First-principles data

C [#227], Va_C-N_C complex, charge 0, spin 1/2, about Cs symmetry, nucleus: C with 4 C at 1.53 to 1.55 Å, 4.41 Å from the atom with the most spin | DD-PBE0 on HSE06 geometries (remark: may be spin-contaminated) | isotropic ¹³C hyperfine coupling a -24.3 MHz | axial ¹³C hyperfine coupling b (A∥ = a + 2b) -3.85 MHz | net spin on the atom (in its Voronoi cell) -0.031 electrons